Simulation summary

With HSE06@PBE, we obtain for wurtzite zinc monosulfide (+2% biaxial strain in the (0001) plane, other dimensions held) a computed band-gap energy of 3.0 eV. As measured, unstrained ZnS (2H, P63mc) has a band gap of 3.91 eV (2 K, gap at Gamma).